Simulation summary

Task: estimate the transition-state theory on optB88-vdW//r2SCAN+rVV10 result for the reaction AcOH → OAc* + H* (by O-H scission; AcOH = acetic acid) on bare Pt(111) (1.07 nm² cell, gas at 10 Pa) (remark: r2SCAN+rVV10 missed its lab check on sticking probabilities; assumes that the H is carried off; its electronic state is in doubt).
Answer: base-10 logarithm of the per-site net rate in s⁻¹ at 150 °C, assuming no competing reactions 2.3, base-10 logarithm of the per-site net rate in s⁻¹ at 250 °C, assuming no competing reactions 1.9, base-10 logarithm of the per-site net rate in s⁻¹ at 350 °C, assuming no competing reactions 1.6 and base-10 logarithm of the per-site net rate in s⁻¹ at 450 °C, assuming no competing reactions 1.5

Task: estimate the CCSD(T)//ωB97X-D3(BJ) result for the gas-phase dissociative ionization e⁻ + GeHMeCl → GeHCl + CH3⁺ + 2 e⁻ (remark: not checked against measurements).
Answer: thermodynamic threshold energy at 0 K 11.56 eV

Q: What does r2SCAN molecular dynamics give for the N primary knock-on atom (PKA) in N2 O1 Si2 (single 17.2 eV recoil event, 200-atom sinoite supercell with a > b > c at 0 K, struck atom 3-fold coordinated by Si, momentum along [0.34 0.45 -1], at 51° to the direction of a bonded atom, initial line of flight passing 1.3 Å from the Si atom 1.1 Å ahead)?
A: The PKA displacement magnitude Δr(t = 26.46 fs) is 2.28 Å, the PKA displacement magnitude Δr(t = 40.92 fs) is 2.73 Å, the PKA displacement magnitude Δr(t = 58.09 fs) is 3.01 Å, the PKA displacement magnitude Δr(t = 89.67 fs) is 3.49 Å, the PKA displacement magnitude Δr(t = 130.79 fs) is 3.86 Å and the PKA displacement magnitude Δr(t = 196.26 fs) is 3.40 Å.

Task: estimate the HSE06 hybrid DFT result for an O vacancy near the interface of amorphous Al2O3 on β-Ga2O3(-201) (3.4 Å into the amorphous Al2O3 from interface 2, at a site bonded to 3 Al) (remark: one site in one model; a metastable level; this method missed its lab check; includes rebonding).
Answer: vertical level above valence band of β-Ga2O3 (charge 0 to +1) 1.69 eV, reorganisation energy released in charge state +1 after vertical charge transition from 0 2.07 eV and 1D configuration coordinate offset ΔQ, charge states +1/0 7.2 amu^½ Å

Task: estimate the LAK on r2SCAN geometries result for an O atom (bonded to 3 In and 1 Zn; 2.66 Å from the defect) at interstitial H (charge -1; as H on metal; nearest metals Zn at 1.7 Å, In at 1.9 Å, Zn at 2.6 Å, Zn at 3.4 Å and Ga at 3.4 Å) in amorphous InGaZnO4 (remark: such values missed their lab check; a learned potential made the glass; usually not the lowest form at this charge).
Answer: NQCC C_Q for ¹⁷O -1.71 MHz

Task: estimate the DFT-LDA result for Al,V-codoped polar orthorhombic HfO2 (Pca2₁) with 6.25% Al and 6.25% V on the cation sites (fully relaxed, one Hf28Al2V2O64 special quasirandom structure (SQS), single-domain, x_1 along the long axis and x_3 along P, with P referenced to fluorite) (remark: not checked against measurements).
Answer: piezoelectric constant e33 -1.78 C m⁻², piezoelectric constant e31 -2.27 C m⁻², piezoelectric constant e32 -1.73 C m⁻², piezoelectric constant e15 -0.26 C m⁻² and piezoelectric constant e24 0.88 C m⁻²

Task: estimate the r2SCAN+rVV10 result for NH3 on free-standing graphene (adsorbed as the whole molecule, 0.77 per square nanometre).
Answer: shortest nonbonded H···C distance between adsorbate H and surface C 2.86 Å and largest N-H bond length change, adsorbed minus free molecule 0.001 Å

Q: What does rev-vdW-DF2 give for AlCl3 on Al/Ni-terminated NiAl(110)?
A: The closest Al(ads)–Ni(surf) contact is 2.33 Å, the nearest-neighbor distance from adsorbate Al to surface Al is 3.09 Å, the closest Cl(ads)–Al(surf) contact is 2.48 Å and the longest Al-Cl bond length in the adsorbate is 2.27 Å.

Q: What does r2SCAN meta-GGA give for Al1 N1 (space group P63mc) (wurtzite, (0001)[1-100] shear, all other stress components relaxed)?
A: The shear component of the Cauchy stress at an imposed shear strain of 21% is 19.9 GPa, the shear component of the Cauchy stress at an imposed shear strain of 24.5% is 21.4 GPa, the shear component of the Cauchy stress at an imposed shear strain of 28% is 22.1 GPa, the shear component of the Cauchy stress at an imposed shear strain of 31.5% is 21.9 GPa and the shear component of the Cauchy stress at an imposed shear strain of 35% is 19.1 GPa.

Task: estimate the r2SCAN meta-GGA result for Zn-doped Σ5 (210)[001] symmetric tilt grain boundary of bcc Mo (solute concentration at the boundary of 1 atom/0.89 nm²) (remark: only its sign was checked against measurements).
Answer: free-surface minus interface segregation energy per solute atom (Rice-Wang, negative = embrittling), with the most stable site on either fracture surface -1.23 eV and change in work of separation per unit area (solute at its most stable site on either fracture surface) -0.22 J/m^2

Task: estimate the HSE06 (partly with r2SCAN force constants) + T-matrix and Boltzmann transport result for C-site Mg (MgC) in 4H-SiC (4H phase, quasicubic C site, charge-neutral, Mg displaced into an interstitial–vacancy-like configuration, defect density 1e20 cm⁻³, direction-averaged) (remark: the same calculation in r2SCAN missed its lab check; from a small supercell, whose images affect the defect strongly).
Answer: lattice thermal conductivity κL at room temperature for a boundary mean free path of 20 nm 20.6 W m⁻¹ K⁻¹, lattice thermal conductivity κL at room temperature for a boundary mean free path of 100 nm 38.4 W m⁻¹ K⁻¹ and lattice thermal conductivity κL at room temperature for a boundary mean free path of 1000 nm 69.5 W m⁻¹ K⁻¹

Q: What does r2SCAN+rVV10 with HSE06 band edges give for Te-site C (CTe) in alpha-GeTe (Δμi = 0 for all elements, relative to the elemental phases) (remark: not checked against measurements)?
A: The E_form (EF at midgap) is 2.99 eV and the lowest-formation-energy charge state at midgap is -2 e.

Q: What does r2SCAN meta-GGA give for Ta on Zn's site in wurtzite ZnO (space group P63mc) (charge +3)?
A: The tantalum–oxygen distance for the 4 closest oxygen neighbors is 1.87 Å and the stretching force constant between tantalum and each of its 4 nearest oxygen atoms is 24.9 eV/Å².

Q: What does r2SCAN + Landauer transport give for the hcp Ru(0001) / one sheet of 2H-TaS2 / hcp Ru(0001) junction (bottom to top, 13:9:13 surface-cell match, max strain 1.3%, close-packed rows of each layer rotated 14° then 14° from the layer below, zigzag rows for the sheet) (remark: this method missed its lab check on sharp joins of pure metals; an idealized interface)?
A: The specific resistance (resistance × area) is 6.01 fΩ m², the average electron reflection coefficient is 91.0 % and the Landauer–Büttiker conductance per unit area is 0.1514 ×10¹⁵ S/m².

Q: What does LDA on r2SCAN+rVV10 geometries give for a parallel-plate capacitor of wurtzite-type Al0.67Sc0.33N(0001) with both Mo(110) plates grounded (8 cation planes thick, ordered alloy with zigzag chains of the rarer cation, bcc Mo strained to fit the film, abrupt single-domain model, with 1 N added for each outermost cation at its top interface, polarized away from the top interface) (remark: not checked against measurements; an electrode reconstructed)?
A: The through-thickness electric field in the film (positive along P, negative against it) is -4.4 MV/cm.

Task: estimate the optB88-vdW on rev-vdW-DF2 geometries result for an ordered monolayer of the thiol C18H38S (R-SH → RS* + ½ H2, R = octadecyl) on bare Cu(100) substrate (remark: not checked against measurements; without the metal adatoms that real thiolates bind; a small difference, which magnifies errors).
Answer: ΔE per added molecule (3.94 → 4.51 molecules/nm², ΔE < 0 favorable) -3.2 eV and ΔE per added molecule (4.51 → 5.26 molecules/nm², ΔE < 0 favorable) -3.6 eV

Q: What does DFT (PBEsol) give for the Σ57 (227)[1-10] symmetric tilt grain boundary in CsCl-type RuAl (remark: not checked against measurements)?
A: The work of separation, W_sep is 3.98 J/m^2.

Q: What does r2SCAN+rVV10 give for the etch step (*N)2(*NH)SiH + HF(g) + H2O(g) → (*N)2(*NH)SiF + H2(g) + H2O(g) (HF replacing H, with H2O as the proton's relay) on β-Si3N4(0001) with 6.0 Si-H and 6.0 NH per nm² (1.50 nm² slab cell) (remark: not checked against measurements)?
A: The E_coads of both molecules before reaction (negative if bound) is -1.03 eV, the reaction energy from the separated reactants to the separated products is -1.64 eV, the reaction energy to the adsorbed products, referenced to the separated reactants, excluding desorption is -2.02 eV and the energy required to desorb both product molecules into the gas phase is 0.38 eV.

Task: estimate the binary-encounter-Bethe (BEB) theory on Hartree-Fock orbitals with an ωB97M-V threshold result for gaseous Si(OH)4 (name: tetrahydroxysilane) (remark: not checked against measurements; its ionization threshold is unsure).
Answer: total electron impact ionisation cross-section at 100 eV 9.25 Å², total electron impact ionisation cross-section at 200 eV 8.00 Å², total electron impact ionisation cross-section at 500 eV 5.01 Å² and total electron impact ionisation cross-section at 1000 eV 3.12 Å²

Task: estimate the ωB97M-V without VV10//ωB97X-D3(BJ) result for gaseous As(SH) (name: (sulfanyl)arsenic).
Answer: dipole moment 0.87 D

Q: What does PBEsol + Boltzmann transport with a constant mean free path give for A15 Mo3Ge (r²SCAN geometry) (remark: the same calculation in r2SCAN missed its lab check; the mean Hall coefficient's sign depends on the scattering that is assumed)?
A: The initial slope dρ_H/dB of the ordinary Hall resistivity at 295 K (negative if electron-like) is -0.570 ×10⁻¹⁰ m³/C.

Q: What does transition-state theory with Eckart tunneling on r2SCAN-D4//ωB97X-D3(BJ) give for the gas-phase reaction WF6 + Si(NH2)4 → W(NH2)F5 + SiF(NH2)3 (second reactant: a molecular model of an amino group; surface modeled: silicon nitride) (remark: not checked against measurements; part of the path wasn't followed, so the barrier may be higher)?
A: The log10 of the high-pressure-limit rate constant (cm³ molecule⁻¹ s⁻¹) at 100 °C is -20.0, the log10 of the high-pressure-limit rate constant (cm³ molecule⁻¹ s⁻¹) at 200 °C is -19.0, the log10 of the high-pressure-limit rate constant (cm³ molecule⁻¹ s⁻¹) at 300 °C is -18.4 and the log10 of the high-pressure-limit rate constant (cm³ molecule⁻¹ s⁻¹) at 400 °C is -17.9.

Q: What does DFT (PBEsol) give for the band of the symmetric C-H stretch of CH2 bonded to C and N (one mode per cell) at the reacting site after the step Si-H* + Hf(NEtMe)4 → Si-Hf(NEtMe)3* + HNEtMe on Si(100)-(2×1), with one H on each dimer atom (1.2 nm² cell) (remark: not checked against measurements; the product may have lower forms; rough, from few k-points)?
A: The per-cell infrared absorption intensity summed over x and y in the surface plane is 44 km/mol.

Task: estimate the LDA + Kubo-Greenwood on PBEsol geometries result for randomly located aluminum vacancy defects (V_Al) in Al3 Ni2 (space group P-3m1) (mean over directions with stationary atoms, defect-to-lattice-site ratio 6.0:100, or 10% of the aluminum positions) (remark: not checked against measurements).
Answer: ρ0 52.2 micro-ohm cm and ratio of residual resistivity ρ0 to defect content 8.7 μΩ cm per % of sites